Relaxed structures from a DFT study of these cases:
- bulk wurtzite Ga0.67Sc0.33N; ordered alloy with zigzag chains of the rarer cation, stress-free
- bulk fcc Au; stress-free
- a shorted capacitor of wurtzite Ga0.67Sc0.33N (0001) between Au(111) electrodes; 8 cation planes thick, ordered alloy with zigzag chains of the rarer cation, fcc Au strained to fit the film, abrupt single-domain model

They can include metastable forms, forms that only their symmetry keeps from distorting, and reference structures, such as a clean host or a free molecule. Many lattices were held, and may come from another functional. Learned potentials proposed many of the starting structures, and made any amorphous part.

A periodic stack of film and electrode (20 Au, 16 Ga, 24 N and 8 Sc atoms), relaxed in r2SCAN+rVV10 with its third lattice vector free:
68
Lattice="5.7246 0 0 -2.8623 4.9581 0 -1.0234 -1.8572 33.0821" pbc="T T T"
N 3.018 1.76 1.893
N 0.154 3.202 1.889
N -0.01 0.003 1.95
Sc 2.034 0.002 2.424
Ga -0.87 1.679 2.497
Ga 1.991 3.284 2.495
N -0.941 1.746 4.452
N 1.921 3.209 4.451
N 2.069 -0.002 4.566
Sc 0.03 -0.002 5.028
Ga 2.946 1.682 5.068
Ga 0.082 3.273 5.069
N 3.013 1.745 7.025
N 0.151 3.2 7.026
N 0 -0.007 7.159
Sc 2.043 -0.006 7.603
Ga -0.876 1.678 7.65
Ga 1.986 3.266 7.65
N -0.944 1.742 9.6
N 1.918 3.197 9.602
N 2.067 -0.009 9.747
Sc 0.02 -0.009 10.187
Ga 2.949 1.68 10.227
Ga 0.085 3.259 10.227
N 3.025 1.751 12.173
N 0.159 3.182 12.173
N -0.006 -0.011 12.336
Sc 2.06 -0.011 12.719
Ga -0.879 1.684 12.822
Ga 1.984 3.249 12.812
N 2.102 -0.008 14.84
N -0.952 1.764 14.777
N 1.911 3.177 14.76
Sc 0.044 -0.015 15.239
Ga 2.935 1.669 15.4
Ga 0.088 3.282 15.398
N -0.008 -0.014 17.345
N 2.979 1.735 17.369
N 0.139 3.221 17.364
Ga -0.87 1.643 17.912
Sc 1.979 -0.009 18.001
Ga 1.997 3.309 18.035
Au 0.547 -1.035 20.436
Au 3.437 -0.995 20.432
Au -0.87 1.482 20.447
Au 1.972 1.464 20.49
Au 3.43 0.642 22.948
Au -0.866 3.119 22.939
Au 0.553 0.631 22.957
Au 1.989 3.112 22.968
Au 1.997 -0.195 25.337
Au -0.869 -0.197 25.372
Au -2.289 2.28 25.374
Au 0.565 2.273 25.374
Au 3.376 -1.053 27.756
Au 0.571 -1.01 27.764
Au 2.008 1.414 27.773
Au -0.878 1.44 27.883
Au 1.95 3.156 30.005
Au 3.4 0.534 30.249
Au 0.548 0.802 30.264
Au -1.08 3.141 30.33
N -1.984 -0.064 32.364
N 0.884 1.322 32.38
N -1.772 3.109 32.554
Sc -3.852 3.11 32.874
Ga 1.927 -0.167 33.018
Ga -0.938 1.422 33.014
